zinc(II) oxide, interstitial Ar (Ar_i) / DFT-r2SCAN / nearest-neighbour distance dNN of Ar (neighbour: Zn), charge 0: 2.25 angstrom